Nb3Cr (space group C2/m) by vdW-DF2 => density of states within about 0.4 eV of the Fermi level 1.220 states/eV per atom
Ag$_{15}$Pt$_{19}$Zn$_2$ (space group Cm, #8), intermediate pair by r2SCAN+SOC => density of states within about 0.4 eV of the Fermi level 0.646 states/eV per atom
Pt$_3$Ti$_5$ (space group P6$_3$/mcm, #193), neutral titanium vacancy defect (15-fold site), 32-atom simulation cell by r2SCAN+SOC => density of states within about 0.4 eV of the Fermi level 0.997 states/eV per atom
NbTaPtTe$_6$ (space group Cm, #8) by r²SCAN => density of states within about 0.4 eV of the Fermi level 0.268 states/eV per atom
VZr$_3$Se$_8$ (space group R$\bar{3}$m, #166) by r2SCAN+D3(BJ) => density of states within about 0.4 eV of the Fermi level 0.332 states/eV per atom, spin polarisation near the Fermi level 63.76 %, largest spin moment on one atom 1.504 μB
Zn$_3$PdSr$_4$ (space group Pmm2, #25), neutral interstitial zinc, 32-atom simulation cell by HSE => density of states within about 0.4 eV of the Fermi level 0.548 states/eV per atom
ordered BaCu$_2$Sn$_{0.5}$Ge$_{1.5}$ (space group C222, #21) by GGA-PBEsol => density of states within about 0.4 eV of the Fermi level 0.500 states/eV per atom
Nb$_4$TiC$_4$ (space group I4/m, #87), substitutional silicon impurity at the carbon site, 1 in every 16 substituted by vdW-DF3-opt1 => density of states within about 0.4 eV of the Fermi level 0.445 states/eV per atom